{"compound": "Au/Ir(111) (single adatom, 3% biaxial compression)", "method": "r2SCAN+rVV10", "minimum adatom–Ir distance in the ground-state adsorption geometry [Å]": 2.68, "Δz from the clean surface's topmost atom, at the most stable binding site [Å]": 2.20, "Bader partial charge at the energetically preferred site [e]": -0.05, "size of the adatom's Hirshfeld spin moment at its lowest-energy binding site [μB]": 0.00, "ΔE_hcp-fcc [eV]": 0.068}